Simulation summary

Within r2SCAN, Ga5Cu3Sr2 (Ibam) is found to have an imaginary part of the interband dielectric function at 3 eV of 6.5 and an imaginary part of the interband dielectric function at 5 eV of 5.9.

Within r2SCAN, PtRhFe6 (P4/mmm) is found to have an imaginary part of the interband dielectric function at 0.5 eV of 91, an imaginary part of the interband dielectric function at 0.75 eV of 49, an imaginary part of the interband dielectric function at 1 eV of 29, an imaginary part of the interband dielectric function at 1.25 eV of 25, an imaginary part of the interband dielectric function at 1.5 eV of 22 and an imaginary part of the interband dielectric function at 2 eV of 20.

NbGa2Al (I-4m2) was studied in r2SCAN, where its imaginary part of the interband dielectric function at 0.5 eV equals 4.3, its imaginary part of the interband dielectric function at 0.75 eV equals 8.7, its imaginary part of the interband dielectric function at 1 eV equals 11, its imaginary part of the interband dielectric function at 1.25 eV equals 12, its imaginary part of the interband dielectric function at 1.5 eV equals 14 and its imaginary part of the interband dielectric function at 2 eV equals 27.

Y6Te5S (C2/m) was studied in r2SCAN+rVV10, where its imaginary part of the interband dielectric function at 3 eV equals 3.7 and its imaginary part of the interband dielectric function at 5 eV equals 8.9.

Cu2Pt4La3 (C2/m) was studied in r2SCAN, where its imaginary part of the interband dielectric function at 0.5 eV equals 55, its imaginary part of the interband dielectric function at 0.75 eV equals 37, its imaginary part of the interband dielectric function at 1 eV equals 24, its imaginary part of the interband dielectric function at 1.25 eV equals 14, its imaginary part of the interband dielectric function at 1.5 eV equals 13 and its imaginary part of the interband dielectric function at 2 eV equals 18.

Cu3PO4 (P-43m) was studied in r2SCAN, where its imaginary part of the interband dielectric function at 0.5 eV equals 0.17, its imaginary part of the interband dielectric function at 0.75 eV equals 1.2, its imaginary part of the interband dielectric function at 1 eV equals 1.2, its imaginary part of the interband dielectric function at 1.25 eV equals 1.1, its imaginary part of the interband dielectric function at 1.5 eV equals 1.1 and its imaginary part of the interband dielectric function at 2 eV equals 1.1.

Within r2SCAN, RhSc3Si3 (C2/m) is found to have an imaginary part of the interband dielectric function at 0.5 eV of 61, an imaginary part of the interband dielectric function at 0.75 eV of 41, an imaginary part of the interband dielectric function at 1 eV of 29, an imaginary part of the interband dielectric function at 1.25 eV of 19, an imaginary part of the interband dielectric function at 1.5 eV of 15 and an imaginary part of the interband dielectric function at 2 eV of 14.

AlMg15 (P-6m2) was studied in r2SCAN, where its imaginary part of the interband dielectric function at 3 eV equals 2.5 and its imaginary part of the interband dielectric function at 5 eV equals 0.45.

GaPt2Mg3Ca2 (Cm) was studied in r2SCAN, where its imaginary part of the interband dielectric function at 3 eV equals 7.4 and its imaginary part of the interband dielectric function at 5 eV equals 3.4.

Within r2SCAN, Ta2Ga (I4/mcm) is found to have an imaginary part of the interband dielectric function at 3 eV of 19 and an imaginary part of the interband dielectric function at 5 eV of 10.

Within r2SCAN, Rh5SrP3 (Cmcm) is found to have an imaginary part of the interband dielectric function at 0.5 eV of 63, an imaginary part of the interband dielectric function at 0.75 eV of 44, an imaginary part of the interband dielectric function at 1 eV of 33, an imaginary part of the interband dielectric function at 1.25 eV of 24, an imaginary part of the interband dielectric function at 1.5 eV of 25 and an imaginary part of the interband dielectric function at 2 eV of 23.

Pt2LaAs2 (I4/mmm) was studied in r2SCAN, where its imaginary part of the interband dielectric function at 3 eV equals 10 and its imaginary part of the interband dielectric function at 5 eV equals 8.8.